Relaxed structures from a DFT study of interstitial Cu at the threading edge (a-type) dislocation in GaN (P63mc)

They can include metastable forms and reference structures, such as a clean host or a free molecule. Learned potentials proposed many of the starting structures, and made any amorphous part.

The defect in the dipole's cell (CuGa340N340, charge +3), relaxed in r2SCAN:
681
Lattice="27.1075 0 -0.0001 1.6682 27.6389 -0.0003 0 0 10.3674" pbc="T T T"
Ga 19.438 0.188 0.007
Ga 22.796 0.186 -0.001
Ga 16.033 0.356 0.008
Ga 12.644 0.543 0.005
Ga 5.907 0.694 0
Ga 9.264 0.698 0.003
Ga 21.126 2.895 -0.001
Ga 17.81 2.952 0.001
Ga 14.449 3.108 0.001
Ga 4.134 3.279 -0.001
Ga 11.044 3.308 0.001
Ga 7.593 3.455 0.003
Ga 18.032 8.438 -0.001
Ga 14.944 8.581 0
Ga 3.345 8.722 -0.001
Ga 11.935 8.795 0
Ga 22.714 11.147 -0.001
Ga 19.642 11.182 0.002
Ga 16.608 11.329 0.002
Ga 13.619 11.538 0
Ga 21.187 13.916 0.003
Ga 18.175 14.07 0.005
Ga 15.195 14.294 0.002
Ga 12.218 14.518 0.001
Ga 9.182 14.644 -0.001
Ga 19.726 16.77 0.01
Ga 16.768 17.051 0.01
Ga 13.773 17.25 0.006
Ga 10.728 17.381 0.002
Ga 18.434 19.789 0.026
Ga 15.411 19.979 0.013
Ga 12.328 20.113 0.005
Ga 9.206 20.174 -0.001
Ga 17.304 22.649 0.009
Ga 14.073 22.806 0.006
Ga 10.843 22.898 0
Ga 22.792 25.032 0.017
Ga 19.264 25.25 0.016
Ga 15.888 25.425 0.01
Ga 9.244 25.636 0
Ga 12.55 25.577 0.003
Ga 20.438 22.539 0.15
Ga 21.314 19.305 0.158
N 18.029 8.449 1.949
N 21.16 8.381 1.947
N 24.3 8.403 1.945
N 27.419 8.52 1.944
N 14.936 8.597 1.948
N 3.354 8.737 1.938
N 11.922 8.813 1.937
N 6.175 9.145 1.897
N 9.117 9.198 1.892
N 19.646 11.2 1.942
N 22.712 11.162 1.939
N 25.769 11.248 1.936
N 16.614 11.35 1.945
N 1.669 11.456 1.935
N 13.623 11.557 1.942
N 4.599 11.773 1.925
N 10.692 11.833 1.927
N 7.639 11.927 1.923
N 21.191 13.942 1.935
N 24.221 13.967 1.928
N 18.191 14.099 1.943
N 27.213 14.175 1.929
N 15.209 14.316 1.945
N 3.068 14.458 1.93
N 12.233 14.534 1.938
N 6.104 14.629 1.931
N 9.186 14.652 1.934
N 22.709 16.666 1.916
N 19.745 16.824 1.939
N 25.679 16.865 1.916
N 1.527 17.169 1.929
N 4.564 17.347 1.933
N 13.785 17.266 1.946
N 7.647 17.418 1.937
N 10.735 17.389 1.941
N 24.138 19.486 1.868
N 27.025 19.877 1.921
N 2.967 20.056 1.931
N 12.327 20.119 1.949
N 6.075 20.154 1.939
N 9.207 20.174 1.944
N 25.056 22.509 1.902
N 28.265 22.697 1.932
N 4.383 22.831 1.944
N 7.615 22.901 1.95
N 19.437 0.154 1.975
N 22.789 0.152 1.969
N 16.038 0.321 1.971
N 26.204 0.318 1.961
N 2.509 0.506 1.961
N 12.647 0.514 1.969
N 5.906 0.675 1.968
N 9.264 0.681 1.971
N 17.81 2.928 1.965
N 21.124 2.874 1.962
N 24.444 2.912 1.961
N 0.715 3.056 1.961
N 14.448 3.083 1.966
N 4.134 3.251 1.967
N 11.044 3.282 1.97
N 7.593 3.454 1.983
N 19.513 5.63 1.957
N 22.767 5.615 1.955
N 16.247 5.722 1.96
N 26.043 5.681 1.957
N 2.266 5.835 1.963
N 12.931 5.891 1.965
N 5.685 6.106 1.977
N 9.518 6.168 1.977
N 16.783 17.073 1.951
N 21.322 19.582 1.995
N 18.421 19.81 1.955
N 15.407 19.994 1.954
N 20.535 22.433 2.039
N 17.294 22.638 1.963
N 14.066 22.797 1.96
N 10.841 22.889 1.955
N 22.777 24.985 1.989
N 19.282 25.202 1.978
N 26.275 25.223 1.962
N 2.577 25.419 1.954
N 15.893 25.397 1.971
N 5.93 25.567 1.957
N 9.243 25.619 1.961
N 12.552 25.558 1.965
Ga 19.459 2.017 2.594
Ga 22.786 2.013 2.591
Ga 16.095 2.163 2.596
Ga 26.162 2.154 2.591
Ga 2.46 2.338 2.594
Ga 12.707 2.352 2.598
Ga 5.89 2.523 2.6
Ga 9.291 2.534 2.601
Ga 21.136 4.718 2.591
Ga 17.862 4.773 2.592
Ga 24.415 4.755 2.59
Ga 0.631 4.884 2.592
Ga 14.552 4.916 2.594
Ga 4.021 5.074 2.601
Ga 11.168 5.111 2.6
Ga 7.578 5.303 2.639
Ga 19.575 7.468 2.592
Ga 22.737 7.452 2.591
Ga 25.896 7.514 2.59
Ga 16.435 7.557 2.593
Ga 1.913 7.651 2.592
Ga 13.34 7.705 2.593
Ga 4.942 7.854 2.593
Ga 10.343 7.905 2.59
Ga 21.169 10.211 2.592
Ga 24.264 10.233 2.59
Ga 18.088 10.283 2.595
Ga 15.051 10.437 2.594
Ga 27.334 10.353 2.59
Ga 3.237 10.573 2.59
Ga 12.061 10.65 2.592
Ga 6.155 10.942 2.594
Ga 9.146 10.983 2.594
Ga 19.65 13.021 2.595
Ga 22.714 12.979 2.59
Ga 25.773 13.07 2.586
Ga 16.635 13.186 2.595
Ga 1.669 13.292 2.585
Ga 13.652 13.401 2.593
Ga 4.63 13.59 2.59
Ga 10.68 13.646 2.594
Ga 7.651 13.73 2.593
Ga 21.187 15.744 2.595
Ga 24.248 15.771 2.583
Ga 18.188 15.925 2.596
Ga 27.244 15.999 2.58
Ga 15.219 16.158 2.596
Ga 3.097 16.288 2.584
Ga 6.123 16.45 2.589
Ga 12.225 16.363 2.595
Ga 9.184 16.473 2.592
Ga 22.712 18.444 2.584
Ga 19.784 18.643 2.602
Ga 25.695 18.664 2.573
Ga 16.846 18.912 2.606
Ga 1.505 19.005 2.578
Ga 13.826 19.102 2.597
Ga 4.548 19.177 2.584
Ga 7.646 19.247 2.588
Ga 10.751 19.22 2.592
Ga 23.963 21.186 2.589
Ga 18.812 21.611 2.599
Ga 26.771 21.697 2.575
Ga 15.622 21.821 2.596
Ga 2.816 21.882 2.578
Ga 6.018 21.985 2.583
Ga 9.223 22.007 2.588
Ga 12.424 21.95 2.592
Ga 20.948 24.253 2.614
Ga 24.615 24.3 2.59
Ga 17.52 24.464 2.601
Ga 28.045 24.515 2.579
Ga 14.176 24.631 2.595
Ga 4.292 24.661 2.583
Ga 7.598 24.736 2.587
Ga 10.88 24.725 2.591
Ga 22.779 26.892 2.595
Ga 19.362 27.047 2.597
Ga 26.207 27.061 2.589
Ga 2.515 27.249 2.589
Ga 15.964 27.234 2.598
Ga 5.907 27.405 2.59
Ga 12.589 27.4 2.595
Ga 9.252 27.462 2.593
Ga 7.66 8.414 2.716
Cu 21.664 21.315 3.21
N 23.449 21.271 4.412
N 21.137 4.734 4.549
N 24.417 4.776 4.548
N 0.631 4.914 4.55
N 19.576 7.471 4.54
N 22.737 7.458 4.538
N 25.896 7.52 4.536
N 16.437 7.556 4.539
N 1.911 7.651 4.531
N 13.348 7.699 4.533
N 4.935 7.845 4.524
N 10.361 7.889 4.521
N 7.668 8.143 4.514
N 21.168 10.206 4.534
N 24.27 10.228 4.531
N 18.08 10.271 4.536
N 27.347 10.341 4.53
N 15.041 10.418 4.536
N 3.255 10.557 4.529
N 12.048 10.63 4.531
N 6.176 10.897 4.512
N 9.133 10.941 4.509
N 19.638 13.005 4.532
N 22.717 12.97 4.527
N 25.79 13.057 4.523
N 16.617 13.162 4.535
N 1.688 13.275 4.525
N 13.634 13.376 4.535
N 4.649 13.562 4.521
N 10.665 13.619 4.525
N 7.653 13.704 4.52
N 21.177 15.722 4.526
N 24.259 15.755 4.512
N 18.167 15.896 4.533
N 27.245 15.995 4.518
N 15.208 16.134 4.539
N 3.106 16.267 4.523
N 12.214 16.34 4.534
N 6.128 16.431 4.525
N 9.18 16.454 4.529
N 22.704 18.396 4.491
N 19.748 18.591 4.521
N 25.626 18.694 4.503
N 16.854 18.894 4.548
N 1.478 18.991 4.52
N 13.829 19.085 4.543
N 4.539 19.165 4.528
N 7.642 19.237 4.533
N 10.75 19.208 4.538
N 26.621 21.689 4.533
N 2.771 21.882 4.536
N 12.432 21.95 4.55
N 6.005 21.987 4.539
N 9.222 22.009 4.544
N 28.023 24.525 4.544
N 4.283 24.678 4.546
N 7.596 24.751 4.549
N 19.456 2.039 4.559
N 22.789 2.036 4.556
N 16.093 2.192 4.558
N 26.164 2.186 4.552
N 2.463 2.376 4.556
N 12.704 2.384 4.562
N 5.895 2.554 4.568
N 9.29 2.561 4.57
N 17.861 4.791 4.551
N 14.553 4.94 4.553
N 4.026 5.112 4.562
N 11.166 5.145 4.564
N 7.591 5.325 4.597
N 18.865 21.597 4.559
N 15.646 21.816 4.558
N 20.958 24.281 4.576
N 24.579 24.306 4.557
N 17.534 24.475 4.571
N 14.183 24.645 4.559
N 10.882 24.739 4.553
N 22.776 26.912 4.569
N 19.363 27.076 4.564
N 26.202 27.085 4.555
N 2.512 27.278 4.551
N 15.966 27.261 4.562
N 5.908 27.433 4.555
N 12.589 27.424 4.561
N 9.253 27.485 4.558
Ga 24.048 19.556 5.15
Ga 24.853 22.476 5.148
Ga 19.434 0.192 5.19
Ga 22.795 0.189 5.185
Ga 16.031 0.359 5.192
Ga 26.207 0.352 5.183
Ga 2.511 0.538 5.183
Ga 12.643 0.543 5.189
Ga 5.906 0.693 5.184
Ga 9.263 0.698 5.187
Ga 21.126 2.896 5.183
Ga 24.447 2.939 5.181
Ga 17.809 2.954 5.185
Ga 0.714 3.084 5.181
Ga 14.448 3.109 5.185
Ga 4.133 3.279 5.183
Ga 11.044 3.308 5.184
Ga 7.593 3.455 5.186
Ga 19.516 5.637 5.181
Ga 22.766 5.624 5.18
Ga 16.253 5.728 5.18
Ga 26.038 5.691 5.178
Ga 2.257 5.842 5.177
Ga 12.94 5.892 5.177
Ga 5.686 6.109 5.177
Ga 9.51 6.171 5.173
Ga 18.032 8.438 5.183
Ga 21.16 8.374 5.182
Ga 24.299 8.396 5.18
Ga 27.415 8.509 5.181
Ga 14.944 8.581 5.184
Ga 3.345 8.722 5.183
Ga 11.935 8.795 5.183
Ga 6.207 9.104 5.174
Ga 9.094 9.157 5.17
Ga 22.713 11.146 5.183
Ga 19.641 11.18 5.186
Ga 25.776 11.232 5.18
Ga 16.607 11.327 5.185
Ga 1.676 11.441 5.179
Ga 13.618 11.538 5.184
Ga 4.617 11.754 5.179
Ga 10.679 11.815 5.182
Ga 7.642 11.915 5.181
Ga 21.185 13.913 5.187
Ga 24.234 13.945 5.181
Ga 18.172 14.066 5.189
Ga 27.227 14.164 5.175
Ga 15.194 14.293 5.186
Ga 3.087 14.442 5.177
Ga 12.217 14.518 5.185
Ga 6.114 14.621 5.18
Ga 9.181 14.644 5.183
Ga 22.716 16.616 5.191
Ga 19.716 16.761 5.203
Ga 25.677 16.871 5.17
Ga 16.765 17.049 5.194
Ga 1.539 17.155 5.173
Ga 13.771 17.25 5.19
Ga 4.571 17.338 5.178
Ga 7.647 17.414 5.181
Ga 10.727 17.381 5.185
Ga 18.424 19.784 5.222
Ga 26.994 19.863 5.167
Ga 2.952 20.049 5.175
Ga 15.406 19.98 5.198
Ga 12.325 20.114 5.189
Ga 6.069 20.153 5.179
Ga 9.204 20.175 5.183
Ga 17.297 22.65 5.218
Ga 28.203 22.696 5.169
Ga 4.365 22.842 5.176
Ga 14.069 22.807 5.192
Ga 7.609 22.911 5.18
Ga 10.841 22.898 5.185
Ga 22.774 25.048 5.204
Ga 26.271 25.25 5.182
Ga 19.264 25.258 5.218
Ga 2.573 25.445 5.178
Ga 15.887 25.425 5.195
Ga 5.929 25.588 5.18
Ga 9.242 25.636 5.184
Ga 12.549 25.577 5.188
Ga 21.283 19.267 5.327
Ga 20.431 22.553 5.285
N 26.2 0.313 7.145
N 2.507 0.504 7.145
N 17.81 2.93 7.149
N 21.124 2.874 7.146
N 24.443 2.912 7.145
N 0.714 3.054 7.145
N 14.447 3.084 7.15
N 19.513 5.63 7.141
N 22.767 5.615 7.139
N 16.247 5.722 7.144
N 26.043 5.68 7.14
N 2.265 5.835 7.146
N 12.93 5.891 7.149
N 18.029 8.449 7.133
N 21.16 8.381 7.131
N 24.301 8.403 7.129
N 27.419 8.52 7.127
N 14.935 8.597 7.131
N 3.353 8.738 7.122
N 11.921 8.813 7.12
N 6.175 9.146 7.081
N 9.116 9.198 7.075
N 19.646 11.199 7.126
N 22.712 11.162 7.123
N 25.769 11.249 7.12
N 16.613 11.348 7.128
N 1.667 11.459 7.119
N 13.622 11.557 7.125
N 4.598 11.774 7.109
N 10.691 11.834 7.11
N 7.639 11.927 7.107
N 21.191 13.94 7.119
N 24.221 13.969 7.112
N 18.188 14.096 7.127
N 27.209 14.182 7.113
N 15.209 14.316 7.128
N 3.066 14.46 7.114
N 12.232 14.534 7.122
N 6.103 14.629 7.115
N 9.185 14.652 7.118
N 22.71 16.665 7.107
N 19.736 16.818 7.131
N 25.666 16.884 7.101
N 16.781 17.074 7.134
N 1.523 17.172 7.112
N 4.561 17.347 7.117
N 13.783 17.266 7.13
N 7.645 17.418 7.121
N 10.734 17.389 7.125
N 21.308 19.545 7.125
N 24.09 19.552 7.068
N 18.425 19.816 7.15
N 27.008 19.876 7.102
N 15.407 19.993 7.137
N 2.956 20.055 7.115
N 12.327 20.118 7.133
N 6.07 20.153 7.123
N 9.205 20.174 7.128
N 20.518 22.467 7.121
N 24.915 22.463 7.104
N 28.221 22.684 7.119
N 4.369 22.828 7.128
N 14.072 22.795 7.146
N 7.611 22.899 7.134
N 10.842 22.888 7.139
N 26.263 25.208 7.144
N 2.569 25.413 7.138
N 5.927 25.565 7.14
N 9.243 25.618 7.145
N 12.552 25.557 7.149
N 19.436 0.159 7.158
N 22.786 0.151 7.154
N 16.037 0.325 7.155
N 12.648 0.513 7.153
N 5.905 0.674 7.152
N 9.264 0.681 7.155
N 4.133 3.249 7.151
N 11.044 3.282 7.154
N 7.592 3.454 7.167
N 5.685 6.106 7.161
N 9.518 6.168 7.16
N 17.315 22.624 7.166
N 22.768 24.99 7.177
N 19.282 25.213 7.178
N 15.894 25.394 7.155
Ga 25.654 18.695 7.749
Ga 26.694 21.686 7.746
Ga 19.459 2.018 7.778
Ga 22.786 2.011 7.775
Ga 16.095 2.164 7.78
Ga 26.16 2.151 7.775
Ga 2.459 2.336 7.778
Ga 12.707 2.351 7.782
Ga 5.89 2.523 7.783
Ga 9.291 2.533 7.785
Ga 21.136 4.719 7.775
Ga 17.862 4.774 7.776
Ga 24.415 4.754 7.774
Ga 0.63 4.883 7.776
Ga 14.551 4.916 7.778
Ga 4.02 5.073 7.784
Ga 11.168 5.111 7.784
Ga 7.578 5.302 7.823
Ga 19.575 7.468 7.776
Ga 22.737 7.452 7.775
Ga 25.896 7.514 7.774
Ga 16.434 7.558 7.777
Ga 1.913 7.65 7.776
Ga 13.34 7.705 7.777
Ga 4.942 7.855 7.777
Ga 10.343 7.904 7.774
Ga 21.17 10.211 7.776
Ga 24.264 10.233 7.774
Ga 18.088 10.283 7.778
Ga 15.051 10.437 7.778
Ga 27.334 10.353 7.774
Ga 3.236 10.575 7.773
Ga 12.061 10.65 7.776
Ga 6.154 10.942 7.778
Ga 9.146 10.983 7.777
Ga 19.649 13.021 7.779
Ga 22.714 12.98 7.774
Ga 25.773 13.072 7.77
Ga 16.634 13.185 7.779
Ga 1.666 13.296 7.768
Ga 13.651 13.401 7.777
Ga 4.628 13.591 7.774
Ga 10.68 13.646 7.778
Ga 7.65 13.73 7.776
Ga 21.185 15.744 7.777
Ga 24.247 15.774 7.768
Ga 18.184 15.923 7.781
Ga 27.234 16.011 7.762
Ga 15.219 16.159 7.78
Ga 3.092 16.29 7.768
Ga 12.224 16.363 7.778
Ga 6.121 16.451 7.773
Ga 9.183 16.473 7.776
Ga 22.681 18.458 7.761
Ga 19.801 18.655 7.786
Ga 16.853 18.916 7.788
Ga 1.489 19.007 7.762
Ga 13.828 19.102 7.781
Ga 4.542 19.178 7.767
Ga 7.643 19.248 7.771
Ga 10.75 19.22 7.776
Ga 18.917 21.618 7.766
Ga 15.638 21.818 7.778
Ga 2.793 21.88 7.758
Ga 6.011 21.984 7.766
Ga 9.222 22.007 7.771
Ga 12.427 21.95 7.775
Ga 20.952 24.194 7.786
Ga 24.593 24.289 7.769
Ga 17.529 24.458 7.779
Ga 28.034 24.507 7.764
Ga 14.179 24.629 7.778
Ga 4.287 24.659 7.767
Ga 7.596 24.735 7.771
Ga 10.88 24.725 7.775
Ga 22.772 26.889 7.779
Ga 19.364 27.05 7.782
Ga 26.201 27.052 7.771
Ga 2.512 27.244 7.772
Ga 15.967 27.232 7.781
Ga 5.905 27.404 7.774
Ga 12.59 27.399 7.779
Ga 9.252 27.461 7.777
Ga 7.66 8.414 7.899
Ga 23.708 21.213 7.883
N 19.457 2.035 9.743
N 22.789 2.034 9.74
N 16.095 2.189 9.742
N 26.165 2.187 9.735
N 2.464 2.377 9.74
N 12.705 2.384 9.745
N 21.136 4.734 9.733
N 17.862 4.79 9.735
N 24.417 4.775 9.732
N 0.632 4.914 9.733
N 14.554 4.94 9.737
N 4.027 5.113 9.745
N 11.167 5.145 9.747
N 19.576 7.471 9.724
N 22.737 7.458 9.722
N 25.896 7.52 9.719
N 16.437 7.556 9.723
N 1.911 7.651 9.715
N 13.348 7.699 9.717
N 4.935 7.845 9.708
N 10.361 7.889 9.705
N 7.668 8.143 9.698
N 21.168 10.207 9.718
N 24.27 10.228 9.715
N 18.081 10.272 9.72
N 27.347 10.341 9.713
N 15.042 10.419 9.719
N 3.256 10.556 9.712
N 12.049 10.63 9.715
N 6.176 10.897 9.695
N 9.133 10.941 9.692
N 19.64 13.007 9.716
N 22.718 12.971 9.711
N 25.79 13.057 9.707
N 16.62 13.165 9.719
N 1.69 13.273 9.708
N 13.636 13.376 9.718
N 4.65 13.562 9.705
N 10.666 13.619 9.708
N 7.654 13.704 9.703
N 21.182 15.725 9.708
N 24.262 15.757 9.697
N 18.173 15.902 9.719
N 27.251 15.99 9.699
N 15.211 16.136 9.723
N 3.109 16.266 9.706
N 12.216 16.341 9.718
N 6.13 16.431 9.709
N 9.181 16.454 9.712
N 22.709 18.414 9.682
N 19.782 18.612 9.722
N 25.651 18.682 9.676
N 16.864 18.896 9.731
N 1.489 18.989 9.704
N 13.833 19.085 9.727
N 4.544 19.164 9.711
N 7.645 19.237 9.716
N 10.752 19.208 9.721
N 23.523 21.29 9.735
N 26.669 21.69 9.704
N 15.652 21.813 9.741
N 2.787 21.882 9.716
N 12.436 21.949 9.733
N 6.01 21.987 9.722
N 9.225 22.009 9.727
N 24.599 24.311 9.739
N 28.03 24.529 9.729
N 14.185 24.644 9.743
N 4.286 24.68 9.729
N 10.884 24.739 9.737
N 7.597 24.751 9.732
N 26.205 27.088 9.737
N 2.514 27.281 9.734
N 15.968 27.26 9.746
N 5.909 27.434 9.738
N 12.59 27.424 9.745
N 9.254 27.485 9.742
N 5.895 2.554 9.752
N 9.29 2.561 9.754
N 7.591 5.325 9.781
N 18.91 21.607 9.758
N 20.97 24.224 9.777
N 17.535 24.476 9.751
N 22.775 26.902 9.755
N 19.369 27.071 9.75
Ga 24.088 19.555 10.32
Ga 27.008 19.864 10.345
Ga 24.929 22.477 10.316
Ga 28.226 22.698 10.342
Ga 26.208 0.354 10.365
Ga 2.512 0.539 10.366
Ga 24.447 2.938 10.364
Ga 0.715 3.085 10.365
Ga 19.516 5.637 10.364
Ga 22.766 5.624 10.363
Ga 16.254 5.727 10.364
Ga 26.038 5.691 10.361
Ga 2.257 5.843 10.36
Ga 12.94 5.892 10.361
Ga 5.686 6.109 10.36
Ga 9.511 6.171 10.357
Ga 21.16 8.375 10.366
Ga 24.299 8.396 10.364
Ga 27.415 8.509 10.364
Ga 6.207 9.104 10.357
Ga 9.095 9.157 10.354
Ga 25.776 11.232 10.364
Ga 1.677 11.44 10.362
Ga 4.617 11.754 10.363
Ga 10.679 11.815 10.366
Ga 7.642 11.915 10.365
Ga 24.234 13.946 10.364
Ga 27.229 14.161 10.358
Ga 3.088 14.441 10.36
Ga 6.114 14.62 10.364
Ga 22.72 16.625 10.366
Ga 25.687 16.867 10.351
Ga 1.542 17.153 10.355
Ga 4.573 17.338 10.361
Ga 7.649 17.413 10.365
Ga 2.96 20.05 10.357
Ga 6.073 20.154 10.362
Ga 4.373 22.843 10.357
Ga 7.613 22.911 10.363
Ga 26.277 25.256 10.364
Ga 2.577 25.448 10.362
Ga 5.931 25.589 10.363
